First-principles data

With r²SCAN, we obtain for Ag8Ir(BC4N4)7(CN)4 (space group P1, No. 1) a shear modulus of 3 GPa and a Young's modulus (Y) of 7 GPa.
Calculations on Li2GeF6 (space group P321, No. 150) with r²SCAN yield a shear modulus of 28 GPa and a Young's modulus (Y) of 71 GPa.
Calculations on Sr2AuGe2 (space group C2/m, No. 12) with LDA yield a shear modulus of 29 GPa and a Young's modulus (Y) of 69 GPa.
Calculations on V2Te2O9 (space group Fdd2) with r²SCAN yield a shear modulus of 27 GPa and a Young's modulus (Y) of 66 GPa.
Calculations on hexagonal YPdAl (space group P-62m, No. 189) with r²SCAN yield a shear modulus of 27 GPa and a Young's modulus (Y) of 74 GPa.
With r²SCAN+rVV10, we obtain for Hf3Te4 (space group C2/m) a shear modulus of 40 GPa and a Young's modulus (Y) of 102 GPa.
Calculations on NaCuTiS3 (space group Pnma, No. 62) with r²SCAN yield a shear modulus of 23 GPa and a Young's modulus (Y) of 60 GPa.
With r²SCAN, we obtain for TbAl3 (space group R-3m) a shear modulus of 57 GPa and a Young's modulus (Y) of 138 GPa.
Calculations on RbLiS (space group P4/nmm, No. 129) with r²SCAN yield a shear modulus of 16 GPa and a Young's modulus (Y) of 41 GPa.
With r²SCAN, we obtain for Ba5Bi3O (space group Pnma, No. 62) a shear modulus of 12 GPa and a Young's modulus (Y) of 32 GPa.
With r²SCAN+rVV10, we obtain for Ag2HgSe2 (space group C2/m) a shear modulus of 11 GPa and a Young's modulus (Y) of 30 GPa.
Calculations on ZrMn2 (space group P63/mmc, No. 194) with r²SCAN yield a shear modulus of 80 GPa and a Young's modulus (Y) of 182 GPa.
With r²SCAN, we obtain for Ag2ZnSnS4 (space group I-42m) a shear modulus of 18 GPa and a Young's modulus (Y) of 49 GPa.
Calculations on La2Ni3Rh (space group R-3m, No. 166) with r²SCAN yield a shear modulus of 30 GPa and a Young's modulus (Y) of 82 GPa.
With r²SCAN+rVV10, we obtain for Pr3UN4 (space group P2/c) a shear modulus of 95 GPa and a Young's modulus (Y) of 237 GPa.
Calculations on RbYS2 (space group R-3m) with r²SCAN yield a shear modulus of 29 GPa and a Young's modulus (Y) of 72 GPa.
Calculations on B6As (space group R-3m, No. 166) with r²SCAN yield a shear modulus of 184 GPa and a Young's modulus (Y) of 418 GPa.
With r²SCAN, we obtain for Ag2MgSiS4 (space group Pc, No. 7) a shear modulus of 17 GPa and a Young's modulus (Y) of 47 GPa.
With r²SCAN, we obtain for zinc-blende BeS (space group F-43m) a shear modulus of 70 GPa and a Young's modulus (Y) of 169 GPa.
With r²SCAN, we obtain for KPd2Se3 (space group P-3m1, No. 164) a shear modulus of 12 GPa and a Young's modulus (Y) of 30 GPa.
Calculations on Ba2ZnIn3 (space group Cm, No. 8) with r²SCAN+rVV10 yield a shear modulus of 24 GPa and a Young's modulus (Y) of 58 GPa.
Calculations on Ti2V2Ru (space group I4/mmm, No. 139) with r²SCAN yield a shear modulus of 80 GPa and a Young's modulus (Y) of 204 GPa.
Calculations on LaAuAl3 (space group I4mm, No. 107) with r²SCAN yield a shear modulus of 54 GPa and a Young's modulus (Y) of 135 GPa.
Calculations on LaIrGeO (space group P4/nmm, No. 129) with r²SCAN yield a shear modulus of 49 GPa and a Young's modulus (Y) of 127 GPa.
Calculations on double perovskite La2MgTiO6 with r²SCAN yield a shear modulus of 91 GPa and a Young's modulus (Y) of 229 GPa.
With r²SCAN, we obtain for Zr2CoCuGe2 (space group P21/m, No. 11) a shear modulus of 78 GPa and a Young's modulus (Y) of 199 GPa.
Calculations on CaNi (space group R-3m, No. 166) with r²SCAN+rVV10 yield a shear modulus of 17 GPa and a Young's modulus (Y) of 43 GPa.
Calculations on ZrV2Se4 (space group Cm, No. 8) with r²SCAN yield a shear modulus of 42 GPa and a Young's modulus (Y) of 104 GPa.
With r²SCAN+rVV10, we obtain for TlSn2Br5 (space group I4/mcm, No. 140) a shear modulus of 11 GPa and a Young's modulus (Y) of 28 GPa.
Calculations on Hf4AlN2 (space group Cmcm, No. 63) with r²SCAN yield a shear modulus of 105 GPa and a Young's modulus (Y) of 265 GPa.
Calculations on Ca3MgTe4 (space group Cmmm, No. 65) with r²SCAN yield a shear modulus of 27 GPa and a Young's modulus (Y) of 66 GPa.
Calculations on Cs5Bi4 (space group C2/m, No. 12) with r²SCAN+rVV10 yield a shear modulus of 7 GPa and a Young's modulus (Y) of 17 GPa.